Calculated properties

- α-AlF3(01-12) carrying one AlF3 adspecies, reaction Al* + 3 F* + iPrOH(g) → AlF2(OiPr)(g) + HF(g) at the added Al atom (originally bonded to 5 F), periodic surface cell, 1.92 nm² in area: r2SCAN+rVV10 (remark: this method missed its lab check on which materials etch) overall reaction energy, normalized per atom removed 3.98 eV
- (110) facet of NiF2, reaction Ni* + 2 F* + Ga(NMe2)3(g) → Ni vacancy + NiF(NMe2)(g) + GaF(NMe2)2(g) at a top Ni atom (originally bonded to 5 F), periodic surface cell, 1.20 nm² in area: ωB97M-V//r2SCAN+rVV10 (remark: r2SCAN+rVV10 missed its lab check on which materials etch) overall reaction energy, normalized per atom removed 5.28 eV
- β-ZrF4(100) with one extra ZrF4 unit, reaction Zr* + 4 F* + 2 HBr(g) → ZrF2Br2(g) + 2 HF(g) at the added Zr atom (originally bonded to 6 F), periodic surface cell, 1.54 nm² in area: rev-vdW-DF2//r2SCAN+rVV10 (remark: r2SCAN+rVV10 missed its lab check on which materials etch) overall reaction energy, normalized per atom removed 1.79 eV
- solid ZrF4 in C2/c, etch reaction ZrF4(s) + 2 CF3COOH(g) → ZrF2(CF3COO)2(g) + 2 HF(g): RPBE//r2SCAN+rVV10 (remark: only r2SCAN+rVV10 has a lab check's verdict) overall reaction energy, normalized per atom removed 1.29 eV
- β-PbF2 (111) surface, reaction Pb* + 2 F* + HBr(g) → Pb vacancy + PbFBr(g) + HF(g) at a top Pb atom (originally bonded to 7 F), periodic surface cell, 1.35 nm² in area: RPBE//r2SCAN+rVV10 (remark: r2SCAN+rVV10 missed its lab check on which materials etch; may include a rearrangement of the surface; the vacancy's form may be peculiar to r2SCAN+rVV10) overall reaction energy, normalized per atom removed 2.39 eV
- bulk ScF3 in Pm-3m, etch reaction ScF3(s) + 2 Hacnac(g) → ScF(acnac)2(g) + 2 HF(g) (acnac = 4-iminopent-2-en-2-olate): rev-vdW-DF2//r2SCAN+rVV10 (remark: only r2SCAN+rVV10 has a lab check's verdict) overall reaction energy, normalized per atom removed 2.79 eV
- fluorinated (0001)-oriented alpha-phase Al2O3, fluorine areal density 15.3×10¹⁴ cm⁻², reaction Al* + 3 F* + 3 CF3COOH(g) → Al vacancy + Al(CF3COO)3(g) + 3 HF(g) at a top Al atom (originally bonded to 3 O and 3 F), periodic surface cell, 1.37 nm² in area: RPBE//r2SCAN+rVV10 (remark: r2SCAN+rVV10 missed its lab check on which materials etch) overall reaction energy, normalized per atom removed 2.92 eV
- solid CoO in Fm-3m, etch reaction CoO(s) + 2 Hacnac(g) → Co(acnac)2(g) + H2O(g) (acnac = 4-iminopent-2-en-2-olate): rev-vdW-DF2//r2SCAN+rVV10 (remark: only r2SCAN+rVV10 has a lab check's verdict; another spin state is close in energy) overall reaction energy, normalized per atom removed -0.70 eV
- solid ZnF2 in P42/mnm, etch reaction ZnF2(s) + CH3COOH(g) → ZnF(CH3COO)(g) + HF(g): HSE06-D3(BJ)//r2SCAN+rVV10 (remark: only r2SCAN+rVV10 has a lab check's verdict) overall reaction energy, normalized per atom removed 2.36 eV
- HfF4(100) with a single HfF4 unit added, reaction Hf* + 4 F* + Si(CH3)3(OCH3)(g) → HfF3(OCH3)(g) + SiF(CH3)3(g) at the added Hf atom (originally bonded to 6 F), periodic surface cell, 1.52 nm² in area: ωB97M-V//r2SCAN+rVV10 (remark: r2SCAN+rVV10 missed its lab check on which materials etch) overall reaction energy, normalized per atom removed 1.98 eV
- fluorinated rutile SnO2(110) surface with F coverage of 9.3 nm⁻², reaction Sn* + 4 F* + C2H6(g) → Sn vacancy + SnF3(C2H5)(g) + HF(g) at a top Sn atom (originally bonded to 5 O and 1 F), periodic surface cell, 1.29 nm² in area: RPBE//r2SCAN+rVV10 (remark: r2SCAN+rVV10 missed its lab check on which materials etch; sensitive to the slab's thickness) overall reaction energy, normalized per atom removed 2.95 eV
- bare rutile TiO2(110), reaction Ti* + 4 Htfac(g) → Ti vacancy holding 4 H + Ti(tfac)4(g) (tfac = trifluoroacetylacetonate) at a top Ti atom (originally bonded to 5 O), 1.15 nm² cell: ωB97M-V//r2SCAN+rVV10 (remark: r2SCAN+rVV10 missed its lab check on which materials etch; sensitive to the slab's thickness) overall reaction energy, normalized per atom removed -1.53 eV
- fluorinated monoclinic ZrO2(-111) surface at a F coverage of 18.0 nm⁻², reaction Zr* + 4 F* + CH3SH(g) → Zr vacancy + ZrF3(SCH3)(g) + HF(g) at a top Zr atom (originally bonded to 6 F; already out on the surface, 6.4 Å from its lattice site), rebuilt surface structure, A_cell = 1.33 nm²: rev-vdW-DF2//r2SCAN+rVV10 (remark: r2SCAN+rVV10 missed its lab check on which materials etch; the surface has many rebuilt forms, and lower ones may exist; the surface is metastable, as it has a lower form) overall reaction energy, normalized per atom removed 2.96 eV
- solid BaF2 in Fm-3m, etch reaction BaF2(s) + PMe3(g) → BaF2(PMe3)(g): HSE06-D3(BJ)//r2SCAN+rVV10 (remark: only r2SCAN+rVV10 has a lab check's verdict) overall reaction energy, normalized per atom removed 3.39 eV
- amorphous HfOF2, reaction Hf* + 4 F* + 2 SiH4(g) → Hf vacancy + HfH2F2(g) + 2 SiH3F(g) at a top Hf atom (originally bonded to 6 F), 1.39 nm² cell: r2SCAN+rVV10 (remark: this method missed its lab check on which materials etch; one site of one small amorphous model) overall reaction energy, normalized per atom removed 5.14 eV
- (110) facet of MgF2, reaction Mg* + 2 F* + 2 CH3CN(g) → Mg vacancy + MgF2(CH3CN)2(g) at a top Mg atom (originally bonded to 5 F), periodic surface cell, 1.58 nm² in area: HSE06-D3(BJ)//r2SCAN+rVV10 (remark: not checked against measurements) overall reaction energy, normalized per atom removed 4.19 eV
- CrF3(01-12) at its fivefold site, reaction Cr* + 3 F* + 2 Al(CH3)3(g) → Cr vacancy + CrF(CH3)2(g) + 2 AlF(CH3)2(g) at a top Cr atom (originally bonded to 5 F), periodic surface cell, 1.27 nm² in area: RPBE//r2SCAN+rVV10 (remark: r2SCAN+rVV10 missed its lab check on which materials etch; includes a rearrangement of the surface; its electronic state is in doubt) overall reaction energy, normalized per atom removed 2.15 eV
- δ-phase ZnCl2(100), reaction Zn* + 2 Cl* + 2 HI(g) → Zn vacancy + ZnI2(g) + 2 HCl(g) at a top Zn atom (originally bonded to 4 Cl), periodic surface cell, 1.82 nm² in area: rev-vdW-DF2//r2SCAN+rVV10 (remark: r2SCAN+rVV10 missed its lab check on which materials etch) overall reaction energy, normalized per atom removed 1.73 eV
- (10-10) facet of LaCl3, reaction La* + 3 Cl* + Hdmae(g) → La vacancy + LaCl2(dmae)(g) + HCl(g) (dmae = 2-dimethylaminoethoxide) at a top La atom (originally bonded to 8 Cl), periodic surface cell, 1.96 nm² in area: ωB97M-V//r2SCAN+rVV10 (remark: r2SCAN+rVV10 missed its lab check on which materials etch) overall reaction energy, normalized per atom removed 5.04 eV
- surface-fluorinated bixbyite Y2O3(111) (F coverage: 3.1 atoms/nm²), reaction Y* + 3 F* + 3 HCOOH(g) → Y vacancy + Y(HCOO)3(g) + 3 HF(g) at a top Y atom (originally bonded to 3 O and 3 F), periodic surface cell, 1.94 nm² in area: rev-vdW-DF2//r2SCAN+rVV10 (remark: r2SCAN+rVV10 missed its lab check on which materials etch) overall reaction energy, normalized per atom removed 7.44 eV
- chlorinated monoclinic HfO2(-111), with 9.2 Cl per nm², reaction Hf* + 4 Cl* + 4 NH3(g) → Hf vacancy + Hf(NH2)4(g) + 4 HCl(g) at a top Hf atom (originally bonded to 4 O and 3 Cl), 1.31 nm² cell: ωB97M-V//r2SCAN+rVV10 (remark: r2SCAN+rVV10 missed its lab check on which materials etch; includes the strain of a crowded layer; may include a rearrangement of the surface) overall reaction energy, normalized per atom removed 5.85 eV
- (001) facet of SnF4, reaction Sn* + 4 F* + 3 CF3COOH(g) → Sn vacancy + SnF(CF3COO)3(g) + 3 HF(g) at a top Sn atom (originally bonded to 6 F), periodic surface cell, 1.65 nm² in area: ωB97M-V//r2SCAN+rVV10 (remark: r2SCAN+rVV10 missed its lab check on which materials etch) overall reaction energy, normalized per atom removed 4.05 eV
- (0001) facet of LaF3, reaction La* + 3 F* + 3 Hacnac(g) → La vacancy + La(acnac)3(g) + 3 HF(g) (acnac = 4-iminopent-2-en-2-olate) at a top La atom (originally bonded to 9 F), periodic surface cell, 1.33 nm² in area: RPBE//r2SCAN+rVV10 (remark: r2SCAN+rVV10 missed its lab check on which materials etch) overall reaction energy, normalized per atom removed 4.24 eV
- solid InF3 in R-3c, etch reaction InF3(s) + CF3COOH(g) → InF2(CF3COO)(g) + HF(g): r2SCAN+rVV10 overall reaction energy, normalized per atom removed 3.12 eV